| Compound | Space group | System | Functional | Remark | Result |
|---|---|---|---|---|---|
| trigonal ordered Cd0.125Hg0.375Zn0.5S | #156 | point defect Ga_Zn (site 2 of 4), 1 in every 12 substituted | r²SCAN+SOC | doubtful: it includes the strain energy of another functional's geometry | substitution energy 1.41 eV |
| orthorhombic ScZrZn3 | #63 | - | r2SCAN meta-GGA | - | volume 17.8 Å³ per atom |